According to rSCAN, Ga3BP4 (P-4m2) has an E_f of -0.3 eV per atom.

According to PBEsol, MgCd2ZnSO3 (Pm) has a vL (polycrystal) of 4.985 km s⁻¹, a polycrystalline transverse sound velocity of 2.154 km s⁻¹ and a Debye temperature from elastic constants of 290.1 K.

At the LDA level, GaAlAsBi (R3m) (remark: doubtful: it includes the strain energy of another functional's geometry) shows an E_f of -0.1 eV per atom.

According to MACE-MPA-0 (machine-learned potential), Ni5Ge (Cmmm) has a K0 of 191 GPa.